[DD-RSH-CAM] monoclinic HfO₂ in P2₁/c, monoclinic, Br-on-O substitution, Wyckoff 4e, neighbour shell 3 × Hf + 1 × O, d_avg = 2.19 Å (remark: a lower state may be missing; this method missed its lab check on levels): zero phonon line (hole capture at charge 0) = 5.97 eV, relaxation energy (hole capture at charge 0) = 0.95 eV, mean phonon energy (hole capture at charge 0) = 65 meV, lower bound on the Huang Rhys factor (hole capture at charge 0) = 14.6, classical barrier to nonradiative capture (hole capture at charge 0) = 6.65 eV, emission peak if radiative (hole capture at charge 0) = 5.02 eV
[hybrid DFT (HSE06)] sinoite (Si₂ON₂), Ir-on-Si substitution: zero phonon line (hole capture at charge -1) = 3.31 eV, relaxation energy (hole capture at charge -1) = 0.97 eV, mean phonon energy (hole capture at charge -1) = 80 meV, classical barrier to nonradiative capture (hole capture at charge -1) = 1.40 eV, emission peak if radiative (hole capture at charge -1) = 2.33 eV, emission width at 300 K (hole capture at charge -1) = 0.69 eV
[r²SCAN with HSE06 band edges] cubic BP, Cu-on-B substitution (remark: may be too deep; this method missed its lab check on levels): zero phonon line (electron capture at charge +1) = 1.52 eV
[hybrid DFT (HSE06)] ferroelectric NbLiO₃ in R3c, rhombohedral, Ti interstitial (remark: a lower state may be missing; the guest may have taken a host atom's site; this method missed its lab check on levels): zero phonon line (hole capture at charge +3) = 3.63 eV, relaxation energy (hole capture at charge +3) = 1.18 eV, mean phonon energy (hole capture at charge +3) = 75 meV, lower bound on the Huang Rhys factor (hole capture at charge +3) = 15.8, classical barrier to nonradiative capture (hole capture at charge +3) = 1.26 eV, emission peak if radiative (hole capture at charge +3) = 2.45 eV
[hybrid DFT (HSE06)] ordered inverse spinel SnZn₂O₄ in P4₁22, tetragonal, Pb-on-Zn substitution, 4c site, 4-fold coordinated by oxygen, average site–O distance 1.99 Å: zero phonon line (electron capture at charge +2) = 1.74 eV, relaxation energy (electron capture at charge +2) = 0.91 eV, mean phonon energy (electron capture at charge +2) = 71 meV, lower bound on the Huang Rhys factor (electron capture at charge +2) = 12.9, classical barrier to nonradiative capture (electron capture at charge +2) = 0.19 eV, emission peak if radiative (electron capture at charge +2) = 0.82 eV
[DD-RSH-CAM] tetragonal TiBaO₃ in P4mm, tetragonal, Fe-on-Ti substitution (remark: the perfect host is probably unstable at 0 K; this method missed its lab check on levels): zero phonon line (hole capture at charge -2) = 3.31 eV, relaxation energy (hole capture at charge -2) = 1.06 eV, mean phonon energy (hole capture at charge -2) = 81 meV, lower bound on the Huang Rhys factor (hole capture at charge -2) = 13.0, classical barrier to nonradiative capture (hole capture at charge -2) = 1.20 eV, emission peak if radiative (hole capture at charge -2) = 2.25 eV
[DD-RSH-CAM] cubic BN, Si-on-N substitution (remark: this method missed its lab check on levels): zero phonon line (electron capture at charge 0) = 3.28 eV, relaxation energy (electron capture at charge 0) = 0.71 eV, mean phonon energy (electron capture at charge 0) = 137 meV, lower bound on the Huang Rhys factor (electron capture at charge 0) = 5.2, classical barrier to nonradiative capture (electron capture at charge 0) = 2.29 eV, emission peak if radiative (electron capture at charge 0) = 2.56 eV
[hybrid DFT (HSE06)] GeSi3 in P-4m2, Ta on Si's site, an ordered alloy, on the 2g site with 2 Si + 2 Ge neighbours at a mean 2.38 Å (remark: this method missed its lab check on levels): zero phonon line (electron capture at charge +1) = 0.56 eV, relaxation energy (electron capture at charge +1) = 0.43 eV, mean phonon energy (electron capture at charge +1) = 11 meV, lower bound on the Huang Rhys factor (electron capture at charge +1) = 38.2, classical barrier to nonradiative capture (electron capture at charge +1) = 0.01 eV